First-principles data

amorphous C-B (19 at.% B, balance C, 2.933 g/cc) by r2SCAN with HSE06's shift (remark: a learned potential made the glass; this method failed a lab check: refractive index) → index of refraction (n) for 633 nm light 3.309
amorphous Si0.34C0.3N0.36:H (50 at.% H, 2.217 g/cc) by r2SCAN with HSE06's shift (remark: a learned potential made the glass; this method failed a lab check: refractive index) → index of refraction (n) for 633 nm light 1.945
amorphous SiB9.5C3.5N2.667 (3.055 g/cc) by r2SCAN with HSE06's shift (remark: a learned potential made the glass; this method failed a lab check: refractive index) → index of refraction (n) for 633 nm light 2.889
amorphous Si0.914N0.086:H (30 at.% H, 2.162 g/cc) by r2SCAN with HSE06's shift (remark: a learned potential made the glass; this method failed a lab check: refractive index) → index of refraction (n) for 633 nm light 3.627
amorphous Zn66W20Ga14 oxide by r2SCAN with HSE06's shift (remark: a learned potential made the glass) → index of refraction (n) for 633 nm light 1.981